MoWSi4 (space group C2/m) by PBEsol => volume 13.3 Å³ per atom
zirconium tetrabromide (ZrBr4) (space group P2/c) by LDA (remark: doubtful) => hole mass (harmonic mean over directions) 1.151 m_e
In2TeSe (space group R3m) by MACE-MPA-0+D3(BJ) (machine-learned potential) => lowest optical phonon at the zone centre (negative if imaginary) 36.47 cm⁻¹
Al3In2P4As (space group R3m), In-site Mg (next to 4 P), 1 out of 8 by MACE-MPA-0 (machine-learned potential) => substitution energy -0.59 eV
AlZr3 (space group Pm-3m), (111) facet, 10.1 Å thick film by PBEsol => density of states within about 0.2 eV of the Fermi level 1.501 states/eV per atom
GaZrHf (space group Ima2) by LDA (remark: doubtful: it includes the strain energy of another functional's geometry) => energy of mixing from Zr2Ga and Hf2Ga in the I4/mcm structure 6.363 meV/atom
Al2NiPt (space group Pmn21), Ni-site Ga, 25% Ga substitution by PBEsol => lattice constant a 4.138 Å, lattice constant b 5.255 Å, lattice constant c 5.190 Å, mean distance from the doped site to its 11 nearest neighbours 2.721 Å, change in volume per atom 3.664 %
Pt2GeSi (space group P4mm), (110) surface, 7.3 Å film by PBEsol => work function 5.03 eV
bcc tungsten, (110) facet, 8.9 Å thick film by WC => work function 4.89 eV; vs experimental value: work function = 5.25 eV ((110) face, clean surface)
NbVN2 (space group P3m1), (11-20) surface, 7.8 Å film by WC => density of states within about 0.2 eV of the Fermi level 0.552 states/eV per atom
CuAl3 (space group R-3m), (11-20) surface, 5.7 Å film by PBE => mean distance to the nearest neighbour 2.578 Å, distance between the film's outermost nuclei 4.252 Å, shortest distance between two atoms 2.477 Å
Si8C7Ge (space group Pm) by PBE => density of states within about 0.4 eV of the Fermi level 0.072 states/eV per atom
NbSF2 (space group P4/mmm) by PBEsol => lattice constant a 4.052 Å, lattice constant c 4.679 Å
SnTlCsF6 (space group P3m1), neutral O interstitial, calculated in a cell of 27 atoms by HSE06@PBE => calculated gap between filled and empty levels 3.171 eV
In6As3SbP2 (space group P31m) by PET-OMAD-S+D3(BJ) (machine-learned potential) => longitudinal speed of sound in a polycrystal 4.074 km/s, transverse speed of sound in a polycrystal 2.108 km/s, elastic Debye temperature 233.4 K
In3AlCdMgS8 (space group R3m) by WC (remark: doubtful: it includes the strain energy of another functional's geometry) => energy of mixing from MgCdIn4S8 and MgCdAl4S8 in the F-43m structure 10.24 meV/atom
HfBaTe3 (space group Pnma), (100) facet, 4.0 Å thick film by PBEsol => surface energy 0.68 J/m²
Hg2GeO4 (space group Fddd), neutral Hg-on-Ge antisite defect, calculated in a cell of 28 atoms by LDA => net spin moment of the cell 1.973 μB, largest spin moment on one atom 0.194 μB
HgCdSe2 (space group P3m1), (11-20) facet, 8.7 Å thick film by PBEsol => electron affinity 4.52 eV
zirconium trialuminide (ZrAl3) (space group C2/m), Al-site Zn (site 3 of 3), 1 out of 24 by r2SCAN => substitution energy 0.22 eV
niobium phosphide (NbP) (space group I41md), (110) facet, 8.2 Å thick film by LDA => work function 4.22 eV
Ti2HfCN2 (space group Immm), Bi substituting for Ti, 25% Bi by LDA => density of states within about 0.4 eV of the Fermi level 0.376 states/eV per atom
Si3Ge5 (space group P-43m), neutral Si-on-Ge antisite (next to 4 Ge), 32-atom cell, Ge-rich by PET-MAD-S 1.6 (machine-learned potential) => formation energy 0.01 eV
FeCoNiAl (space group P4mm), (110) surface, 8.1 Å film by PET-OMat-S (machine-learned potential) => surface energy 1.82 J/m²